Task: estimate the PBE0-D3(BJ) result for the gas-phase reaction Si(NMe2)3(NC4H8) → Si(NMe2)3 + NC4H8 (NC4H8: pyrrolidino).
Answer: Si-N internuclear distance to the outgoing ligand in the undissociated reactant 1.714 Å, summed Wiberg-Mayer bond order to the departing ligand 0.81, inverse compliance constant of the breaking bond 426 N/m, total Bader charge of the departing ligand in the reactant complex -0.79 e and electronic dissociation energy to unrelaxed fragments 421 kJ/mol